Pd2In3 in P-3m1, Hf substituting for Pd, 1 in 12 | WC | average DOS within approximately ±0.4 eV of the Fermi level 0.365 states/eV per atom